DFT results

transition structure for formation of GeH4 and BH2Cl via gas-phase ligand exchange of GeH3Cl with BH3, reaction path with spin multiplicity 1 by ωB97X-D3(BJ) → imaginary-mode wavenumber (magnitude) 344 cm-1, internuclear distance R(Ge–B) of the additional bond between the two reactant fragments 2.47 Å, bond order (Mayer) of the additional Ge···B bonding interaction between the reactants 0.23, Hirshfeld fragment charge (first reactant) 0.21 e
second transition state in the aqueous cleavage of the Ti-N bond of Ti(OOH)(OH)2-NHTi(OH)3 (a cluster model of titanium nitride in peroxide) by HF, 3 further explicit waters, etchant at 1 mol/L, a path on which the metal first binds the new group; at this point: Ti-N breaks by B3LYP-D4/C-PCM → abs(ν_imag) 85 cm-1
transition state of the gas-phase abstraction Ir(EtCp)(CO)2 + O → Ir(cyclo[C(CH2CH2)CHCHCHCH])(CO)2 + OH, via the spin-triplet route by ωB97X-D3(BJ) → imaginary-mode wavenumber (magnitude) 1748 cm-1, internuclear distance R(Ir–O) of the additional bond between the two reactant fragments 2.42 Å, bond order (Mayer) of the additional Ir···O bonding interaction between the reactants 0.47, Hirshfeld fragment charge (first reactant) 0.35 e, net spin population on the first reactant fragment 1.06
transition state of the gas-phase oxygen transfer Cu(acac) + N2O → CuO(acac) + N2, triplet path, step 2 of 2; acac: acetylacetonate by ωB97X-D3(BJ) → imaginary-mode wavenumber (magnitude) 620 cm-1, internuclear distance R(Cu–N) of the additional bond between the two reactant fragments 2.53 Å, bond order (Mayer) of the additional Cu···N bonding interaction between the reactants 0.13, Hirshfeld fragment charge (first reactant) 0.42 e, net spin population on the first reactant fragment 0.92
the transition state of the gas-phase protolysis Rh(MeCp)(chd) + CH3CH2OH → Rh(CH3CH2O)(chd) + MeCpH, singlet path; MeCpH: 1-methylcyclopentadiene, chd: 1,3-cyclohexadiene by ωB97X-D3(BJ) → imaginary-mode wavenumber (magnitude) 1144 cm-1, Hirshfeld fragment charge (first reactant) 0.11 e
gas-phase protonolysis TS for IrF6 + H2O2 → Ir(OOH)F5 + HF, spin quartet by ωB97X-D3(BJ) → imaginary-mode wavenumber (magnitude) 163 cm-1, Hirshfeld fragment charge (first reactant) -0.26 e, net spin population on the first reactant fragment 1.99
the transition state of the gas-phase addition WOCl4 + H2S → W(OH)(SH)Cl4, singlet path by ωB97X-D3(BJ) → imaginary-mode wavenumber (magnitude) 1297 cm-1, Hirshfeld fragment charge (first reactant) -0.06 e
the transition state of the gas-phase ligand exchange Al(CH3)2Cl + GeH4 → AlH(CH3)Cl + GeH3CH3, singlet path by ωB97X-D3(BJ) → imaginary-mode wavenumber (magnitude) 371 cm-1, internuclear distance R(Al–Ge) of the additional bond between the two reactant fragments 2.69 Å, bond order (Mayer) of the additional Al···Ge bonding interaction between the reactants 0.31, Hirshfeld fragment charge (first reactant) -0.07 e
the transition state of the gas-phase protolysis RhCp(CO)2 + PH3 → Rh(PH2)(CO)2 + CpH, singlet path by ωB97X-D3(BJ) → imaginary-mode wavenumber (magnitude) 1126 cm-1, internuclear distance R(C–P) of the additional bond between the two reactant fragments 2.83 Å, bond order (Mayer) of the additional C···P bonding interaction between the reactants 0.13, Hirshfeld fragment charge (first reactant) -0.04 e
transition structure for formation of Ni(CH3)2 and Al(CH3)2Cl via gas-phase ligand exchange of Ni(CH3)Cl with Al(CH3)3, triplet channel, reaction step 2 of 2 by ωB97X-D3(BJ) → imaginary-mode wavenumber (magnitude) 44 cm-1, Hirshfeld fragment charge (first reactant) 0.01 e, net spin population on the first reactant fragment 1.88
gas-phase protonolysis TS for Sn(CH3)3(NH2) + NH3 → Sn(CH3)2(NH2)2 + CH4, reaction path with spin multiplicity 1 by ωB97X-D3(BJ) → imaginary-mode wavenumber (magnitude) 1222 cm-1, Hirshfeld fragment charge (first reactant) -0.09 e
the transition state of the gas-phase protolysis AlH(CH3)2 + CH3CH2OH → AlH(CH3CH2O)(CH3) + CH4, singlet path by ωB97X-D3(BJ) → imaginary-mode wavenumber (magnitude) 1313 cm-1, internuclear distance R(Al–H) of the additional bond between the two reactant fragments 1.80 Å, bond order (Mayer) of the additional Al···H bonding interaction between the reactants 0.14, Hirshfeld fragment charge (first reactant) -0.04 e
transition state for gas-phase oxidative addition of PH3 to RhCl(CO)2 to give RhH(PH2)Cl(CO)2, reaction path with spin multiplicity 1 by ωB97X-D3(BJ) → imaginary-mode wavenumber (magnitude) 409 cm-1, Hirshfeld fragment charge (first reactant) 0.05 e
transition state of the gas-phase oxidative addition IrCp(CO) + GeH4 → IrH(GeH3)Cp(CO), via the spin-triplet route by ωB97X-D3(BJ) → imaginary-mode wavenumber (magnitude) 114 cm-1, Hirshfeld fragment charge (first reactant) -0.01 e, net spin population on the first reactant fragment 1.80
the transition state of the gas-phase protolysis Pt(CH3O)(CH3)(cod) + CH3OH → Pt(CH3O)2(cod) + CH4, singlet path; cod: 1,5-cyclooctadiene by ωB97X-D3(BJ) → imaginary-mode wavenumber (magnitude) 1421 cm-1, Hirshfeld fragment charge (first reactant) 0.20 e
transition state for the gas-phase silylation reaction NbBr5 + Si2Cl6 → Nb(SiCl3)Br4 + SiBrCl3, reaction path with spin multiplicity 1 by ωB97X-D3(BJ) → imaginary-mode wavenumber (magnitude) 164 cm-1, internuclear distance R(Nb–Cl) of the additional bond between the two reactant fragments 2.60 Å, bond order (Mayer) of the additional Nb···Cl bonding interaction between the reactants 0.56, Hirshfeld fragment charge (first reactant) 0.23 e
the transition state of the gas-phase insertion MoH2(EtCp)2 + SiH2 → MoH(EtCp)2(SiH3), singlet path, step 2 of 2 by ωB97X-D3(BJ) → imaginary-mode wavenumber (magnitude) 728 cm-1, Hirshfeld fragment charge (first reactant) 0.34 e
first transition state in the aqueous oxidation of the Ga-N bond of Ga(OH)2(H2O)-NH2 (a cluster model of GaN) by H2O2, 3 further explicit waters, etchant at 1 mol/L, multistep oxidation; at this point: Ga-O forms and 2 H transfers by B3LYP-D4/C-PCM → abs(ν_imag) 888 cm-1
the transition state of the gas-phase oxidative addition Rh(MeCp) + CH4 → RhH(MeCp)(CH3), singlet path, step 2 of 2 by ωB97X-D3(BJ) → imaginary-mode wavenumber (magnitude) 702 cm-1, Hirshfeld fragment charge (first reactant) 0.08 e
transition structure for formation of Ta(CH3)Cl4 and Ga(CH3)2Cl via gas-phase ligand exchange of TaCl5 with Ga(CH3)3, S = 0 pathway, step 1 of 2 by ωB97X-D3(BJ) → imaginary-mode wavenumber (magnitude) 21 cm-1, Hirshfeld fragment charge (first reactant) 0.18 e
transition state of the gas-phase abstraction Ni(tmeda)Cl2 + Cl → Ni(CH3N(CH3)CH2CHN(CH3)CH3)Cl2 + HCl, doublet path; tmeda: tetramethylethylenediamine by ωB97X-D3(BJ) (remark: spin-contaminated) → imaginary-mode wavenumber (magnitude) 592 cm-1, Hirshfeld fragment charge (first reactant) 0.23 e, net spin population on the first reactant fragment 1.33
transition state for protolytic elimination of CH3CHCH2 from Co(CH2CHCH2)(CO)3 + CH3CH(CH3)OH to form Co(CH3CH(CH3)O)(CO)3 in the gas phase, via the spin-triplet route by ωB97X-D3(BJ) → imaginary-mode wavenumber (magnitude) 1169 cm-1, Hirshfeld fragment charge (first reactant) 0.03 e, net spin population on the first reactant fragment 1.90
gas-phase protonolysis TS for Zn(C2H5)2 + H2O2 → Zn(C2H5)(OOH) + C2H6, reaction path with spin multiplicity 1 by ωB97X-D3(BJ) → imaginary-mode wavenumber (magnitude) 1201 cm-1, Hirshfeld fragment charge (first reactant) 0.17 e
second transition state in the aqueous cleavage of the Si-H bond of SiH-H on an edge of a ten-atom cage cut from silicon and capped with H, as on a (100) face (a cluster model of silicon) by HF2⁻, 3 further explicit waters, etchant at 1 mol/L, associative path; at this point: Si-H breaks and H transfer by B3LYP-D4/C-PCM → abs(ν_imag) 373 cm-1
earliest transition state on the aqueous H3PO4 reaction path that cleaves the Nb-N bond of the oxidised Nb nitride surface cluster NbO(OH)2-NHNbO(OH)2, 3 further explicit waters, etchant at 1 mol/L, a path on which the metal first binds the new group; at this point: Nb-O forms by B3LYP-D4/C-PCM → abs(ν_imag) 82 cm-1, angle θ between the incipient bond and the bond to the leaving group (LG) 80 deg
gas-phase protonolysis TS for SiF2(NH2)2 + NH3 → SiF(NH2)3 + HF, reaction path with spin multiplicity 1 by ωB97X-D3(BJ) → imaginary-mode wavenumber (magnitude) 617 cm-1, Hirshfeld fragment charge (first reactant) -0.21 e
transition state of the gas-phase protolysis TaH3Cp2 + CH3OH → TaH2(CH3O)Cp2 + H2, reaction path with spin multiplicity 1 by ωB97X-D3(BJ) → imaginary-mode wavenumber (magnitude) 745 cm-1, internuclear distance R(Ta–H) of the additional bond between the two reactant fragments 2.12 Å, bond order (Mayer) of the additional Ta···H bonding interaction between the reactants 0.20, Hirshfeld fragment charge (first reactant) 0.21 e
gas-phase insertion transition state [NiCl2···SiF2]‡ leading to Ni(SiClF2)Cl, triplet channel, reaction step 2 of 2 by ωB97X-D3(BJ) → imaginary-mode wavenumber (magnitude) 72 cm-1, Hirshfeld fragment charge (first reactant) -0.02 e, net spin population on the first reactant fragment 1.87
transition state for the gas-phase silylation reaction In(CH3)3 + Si2Cl6 → In(SiCl3)(CH3)2 + SiCl3CH3, S = 0 pathway, step 1 of 2 by ωB97X-D3(BJ) → imaginary-mode wavenumber (magnitude) 168 cm-1, internuclear distance R(In–Cl) of the additional bond between the two reactant fragments 2.77 Å, bond order (Mayer) of the additional In···Cl bonding interaction between the reactants 0.26, Hirshfeld fragment charge (first reactant) 0.08 e